Calculations on Ti on Al's site next to Y on Al's site in wurtzite AlN in P63mc (charge 0, spin 1/2, about Cs symmetry, nucleus: Al with 4 N at 1.87 to 1.91 Å, 2.95 Å from the atom with the most spin, mean of 2 alike) with HSE06 yield a quadrupole coupling eQVzz/h of ²⁷Al of -2.73 MHz, a field-gradient asymmetry η of 0.87 and a net spin on the atom (in its Voronoi cell) of 0.003 electrons.